Simulation summary

[r2SCAN meta-GGA] Zn16S15Br (space group #217): shear modulus = 27 GPa, Young's modulus = 72 GPa
[DFT (PBEsol)] Ga27BiAs26 (space group F-43m): shear modulus = 42 GPa, Young's modulus = 104 GPa